Simulation summary

PBEsol ΔSCF on r2SCAN+rVV10 geometries run on surface-hydroxylated m-ZrO2(-111) (4.5 OH_br/nm²), surface Zr atom (bonded to 6 O, and to Cl of the adsorbate; 1.5 Å below the adsorbate-free surface's top heavy atom) beside intact adsorbed MoO2Cl2, 0.75 nm⁻² coverage (remark: its lab check passed, but had no case like this; a bond of the surface opens; less sure for a transition metal in a compound) finished: core-level Zr 3d5/2 binding-energy shift (relative to the substrate's own line) = 0.11 eV